DFT results

Q: What does PBE give for SrSc2SnO6 (space group No. 155)?
A: The lattice constant a is 5.682 Å, the c is 14.30 Å, the density ρ is 4.885 g/cm3 and the mean NN distance is 2.052 Å.

Task: estimate the r²SCAN result for ordered Hf0.8Ti0.2N (space group No. 139) (biaxially strained by -0.5% in the (001) plane).
Answer: lattice constant a 3.140 Å, c 22.50 Å, density ρ 12.45 g/cm3, mean NN distance 2.198 Å, minimum distance from N to its nearest neighbors 2.145 Å and distance from nitrogen to the furthest atom in its first coordination sphere 2.298 Å

Q: What does PBEsol give for Li12Mn4SO11 (space group No. 38) (remark: not the ground state)?
A: The lattice constant a is 3.555 Å, the b is 12.78 Å, the c is 12.90 Å, the density ρ is 2.896 g/cm3 and the mean NN distance is 1.891 Å.

Q: What does PBEsol give for HfVO4 (space group No. 59) (under 8 GPa pressure)?
A: The lattice constant a is 3.435 Å, the b is 3.385 Å, the c is 9.900 Å, the density ρ is 8.464 g/cm3, the mean NN distance is 1.965 Å and the mean bond length between the V site and its 4 nearest neighbours is 1.930 Å.

Task: estimate the PBEsol result for YLuTa2O8 (space group No. 3) (under 3 GPa pressure).
Answer: lattice constant a 5.043 Å, b 5.322 Å, c 5.220 Å, density ρ 8.989 g/cm3, mean NN distance 1.967 Å and minimum distance from O to its nearest neighbors 1.870 Å

Task: estimate the LDA result for B6N3AsP2 (space group P31m).
Answer: lattice constant a 5.008 Å, c 4.881 Å, density ρ 3.819 g/cm3 and mean NN distance 1.689 Å

Task: estimate the r²SCAN result for ScAl3N4 (space group Cm) (+1% biaxial strain in the (100) plane).
Answer: lattice constant a 20.76 Å, b 3.235 Å, c 5.665 Å, density ρ 3.299 g/cm3, mean NN distance 1.910 Å and minimum distance from N to its nearest neighbors 1.842 Å

Q: What does rev-vdW-DF2 give for AlB2N3 (space group Fmm2)?
A: The lattice constant a is 2.679 Å, the b is 6.761 Å, the c is 14.34 Å, the density ρ is 2.317 g/cm3 and the mean NN distance is 1.497 Å.

Q: What does PBEsol give for ordered Cd2Sn0.5Si0.5O4 (space group No. 82) (+1.5% uniaxial strain parallel to [001])?
A: The lattice constant a is 7.589 Å, the c is 7.062 Å, the density ρ is 5.916 g/cm3, the mean NN distance is 1.917 Å, the minimum distance from Si to its nearest neighbors is 1.658 Å and the distance from silicon to the furthest atom in its first coordination sphere is 1.658 Å.

Task: estimate the PBE+D3(BJ) result for Ta4RuS8 (space group No. 164) (biaxially strained by +3% in the (0001) plane).
Answer: lattice constant a 3.424 Å, c 23.21 Å, density ρ 7.621 g/cm3, mean NN distance 2.472 Å, minimum distance from Ru to its nearest neighbors 2.396 Å and distance from ruthenium to the furthest atom in its first coordination sphere 2.396 Å

Q: What does LDA give for ordered PbSe0.25Te0.75 (space group No. 166) (biaxially strained by -1.2% in the (0001) plane)?
A: The lattice constant a is 4.405 Å, the c is 44.21 Å, the density ρ is 8.656 g/cm3, the mean NN distance is 3.123 Å, the minimum distance from Te to its nearest neighbors is 3.173 Å and the distance from tellurium to the furthest atom in its first coordination sphere is 3.179 Å.

Task: estimate the r²SCAN result for GeScSbSe2Te2 (space group I-4m2) (+2.4% uniaxial strain along [001]).
Answer: lattice constant a 5.757 Å, c 12.09 Å, density ρ 5.409 g/cm3, mean NN distance 2.835 Å, minimum distance from Se to its nearest neighbors 2.770 Å and distance from selenium to the furthest atom in its first coordination sphere 2.890 Å

Q: What does LDA give for ordered Sc0.4In0.4Ga0.2N (space group No. 160)?
A: The lattice constant a is 3.177 Å, the c is 38.16 Å, the density ρ is 6.859 g/cm3, the mean NN distance is 2.212 Å, the minimum distance from In to its nearest neighbors is 2.282 Å and the distance from indium to the furthest atom in its first coordination sphere is 2.301 Å.

Q: What does PBE give for ZnCd3O4 (space group P-43m) (-0.5% biaxial strain in the (111) plane)?
A: The lattice constant a is 5.001 Å, the density ρ is 6.196 g/cm3, the mean NN distance is 2.089 Å, the minimum distance from Zn to its nearest neighbors is 2.009 Å, the distance from zinc to the furthest atom in its first coordination sphere is 2.010 Å and the strain perpendicular to the (111) plane is 0.449 %.

Task: estimate the PBE result for ordered Sc0.5Ga0.5N (space group No. 12) (biaxially strained by +2% in the (001) plane).
Answer: lattice constant a 10.52 Å, b 3.178 Å, c 5.323 Å, density ρ 5.410 g/cm3, mean NN distance 2.145 Å and minimum distance from Sc to its nearest neighbors 2.145 Å

Task: estimate the PBEsol result for Sr2NbTiO6 (space group P4/mmm).
Answer: lattice constant a 3.963 Å, c 7.916 Å, density ρ 5.502 g/cm3, mean NN distance 2.124 Å, minimum distance from O to its nearest neighbors 1.966 Å and distance from oxygen to the furthest atom in its first coordination sphere 1.992 Å